First-principles data

According to r2SCAN, the Ta_{i} defect in ordered Hf0.5Zr0.5O2 (Cmmm) has a Bader charge of the Ta atom (defect charge -2) of 1.04 e and a Bader charge of the Ta atom (defect charge -3) of 1.10 e.